Computed values

Within rVV10, Sb replacing W (Sb_W) in orthorhombic W2MoReS8 (Imm2) (sublattice concentration 1/4) (remark: doubtful: the average over energy may be far from the value at the Fermi level itself, and can even change the other way) is found to have a D(E) averaged from about 0.4 eV below to about 0.4 eV above E_F of 0.406 states/eV per atom.
Within LDA, the (101) surface plane of tetragonal PtSe (P4_2/m) (9.6 Å thin film) (remark: doubtful: it includes the strain energy of another functional's geometry) is found to have a surface energy of 1.1 J/m^2.
The (11-20) surface plane of rhombohedral copper chromium disulfide (R3m) (6.9 Å thin film) was studied in PBEsol, where its magnetization M equals 0.8 Bohr magnetons per atom.
Br replacing Te (Br_Te) in trigonal Zr6RuTe2 (P31m) (sublattice concentration 1/6) was studied in LDA (remark: doubtful: it includes the strain energy of another functional's geometry), where its substitution energy E_sub equals 1.0 eV.
orthorhombic ordered CdSe0.125Te0.875 (Pmm2) was studied in HSE06, where its median optical excitation energy equals 5.102 eV.
Sb replacing Ga (Sb_Ga) in zinc-blende gallium(III) nitride (F-43m) (sublattice concentration 1/16) was studied in PBEsol, where its substitution energy E_sub equals 4.4 eV.
Within HSE06, neutral H in an interstitial position (H_i) in cubic FeSeS (P2_13) (24-atom supercell, elemental reference states) (remark: doubtful: it includes the strain energy of another functional's geometry) is found to have a formation enthalpy of 2.5 eV.
The (100) surface of Cs2NbSeCl5 (I4mm) (14.6 Å film) was studied in GAM, where its EA equals 4.6 eV.